First-principles data

With rSCAN, we obtain for LaYSc2O6 (I-42m) (+1% biaxial strain in the (110) plane) a theoretical band gap of 3.60 eV.

Calculations on SnSi6Ge7 (R3) with GFN1-xTB (tight binding) yield a theoretical band gap of 0.41 eV.

Calculations on rhombohedral ordered LiTa0.5Nb0.5O3 (R-3, #148) with PBE0@PBE yield a theoretical band gap of 5.40 eV.

Calculations on β-tridymite SiO2 (P63/mmc) with DFT-HSE06 yield a theoretical band gap of 7.11 eV. In experiments on SiO2 (α-quartz, P3121), the band gap is 8.9 eV.